First-principles data

Crystal  Symmetry  Functional  Enthalpy of formation [eV atom⁻¹]
Mg2Cu3Si  R-3m  MACE-MPA-0 (machine-learned potential)  -0.23